{"compound": "Ir4Ga3Ge", "space_group": "P4/mmm", "method": "HSE06", "mean atomic volume [Å³ per atom]": 14.0}
{"compound": "ZnHfO3", "space_group": "R3c", "method": "HISS", "theoretical energy band gap [eV]": 6.37}
{"compound": "NbMo3S2Se6", "space_group": "P3m1", "method": "vdW-DF-cx+SOC", "average DOS within approximately ±0.4 eV of the Fermi level [states/eV per atom]": 0.226}
{"compound": "In2GaAlP4", "space_group": "Cm", "system": "-2.4% biaxial strain in the (100) plane", "method": "r2SCAN", "remark": "without LO-TO splitting", "ω_max(Γ) [1/cm]": 435}
{"compound": "La2Ni3Ge", "space_group": "P-6m2", "system": "-0.5% biaxial strain in the (0001) plane", "method": "r2SCAN", "average DOS within approximately ±0.2 eV of the Fermi level [states/eV per atom]": 0.660, "E_strain [meV/atom]": 0.539, "mean in-plane stress (negative in compression) [GPa]": -0.909}
{"compound": "Mg2Cd3S3Se2", "space_group": "R3m", "system": "+3% biaxial strain in the (0001) plane", "method": "BLYP", "theoretical minimum direct energy gap [eV]": 0.968}
{"compound": "α-AgGaO2", "space_group": "R-3m", "system": "-3% uniaxial strain along [0001], other dimensions held", "method": "B3LYP", "theoretical minimum direct energy gap [eV]": 4.230, "observed": "unstrained AgGaO2 (β, cristobalite structure, Pna21): band gap = 2.18 eV"}
{"compound": "HfTi3C2N2", "space_group": "I4/mmm", "method": "HSE06", "mean atomic volume [Å³ per atom]": 10.3}
{"compound": "CaMn2As2", "space_group": "P-3m1", "method": "HSE06", "remark": "not the ground state; without LO-TO splitting", "ω_max(Γ) [1/cm]": 217}
{"compound": "CuPt-ordered Ga2AsSb", "space_group": "R3m", "method": "OFR2", "average DOS within approximately ±0.2 eV of the Fermi level [states/eV per atom]": 0.019}
{"compound": "CdSnTe2", "space_group": "R-3m", "method": "PBEsol", "average DOS within approximately ±0.2 eV of the Fermi level [states/eV per atom]": 0.182}
{"compound": "Be5Hf", "space_group": "P6/mmm", "method": "r2SCAN", "mean atomic volume [Å³ per atom]": 10.1}